Calculated properties

SOGGA predicts that orthorhombic Ir2Ru3Sc6 (No. 71) has a density of electronic states g(E) within roughly 0.4 eV on either side of the Fermi level of 0.570 states/eV per atom.
N12 gives orthorhombic Mg4SSe2Te (No. 42) an absorption edge at α = 10 μm⁻¹ of 3.795 eV, a reflectance at 589 nm of 17.32 %, a n(589 nm) of 2.425, an extinction coefficient k at 589 nm of 0.000, a n(193 nm) of 2.216 and an extinction coefficient k at 193 nm of 1.835.
r²SCAN gives rhombohedral cadmium metastannate (No. 161) (R3 order with 100% unlike pairs) a ΔE relative to the R-3 ordered structure (25% unlike pairs) of 15.87 meV/atom.
HSE predicts that tetragonal Pd2SrGeP (No. 107) has a density of electronic states g(E) within roughly 0.2 eV on either side of the Fermi level of 0.310 states/eV per atom.
r2SCAN+rVV10 predicts that Rb2AsGeH (P21/m) has a lattice parameter along the a axis of 6.640 Å, a b lattice parameter of 3.984 Å, a c of 10.71 Å, a crystallographic density D_x of 3.811 g cm⁻³, a mean NN distance of 2.281 Å and a β (conventional cell) of 100.8 degrees.
HSE gives monoclinic CaSrN4 (No. 5) a density of electronic states g(E) within roughly 0.2 eV on either side of the Fermi level of 0.368 states/eV per atom.
r²SCAN predicts that tetragonal Co2Ta3 (No. 139) has a crystallographic density D_x of 14.69 g cm⁻³, a mean NN distance of 2.592 Å, a lattice parameter along the a axis of 3.116 Å, a c of 15.39 Å and a ⟨d_NN⟩ (Co site, 14-fold coordination) of 2.777 Å.
GGA-PBEsol predicts that monoclinic NbTaK2O6 (No. 8) (-1% uniaxial strain along [001]) has a lowest optical phonon frequency at Γ (imaginary shown as negative) of 85.68 cm⁻¹, an orientationally averaged electronic relative permittivity ε_r,∞ of 5.448 and a directionally averaged long-wavelength refractive index of 2.334. Experimentally, KTa0.5Nb0.5O3 (alloy) has a refractive index of 2.275 (film, at 488 nm).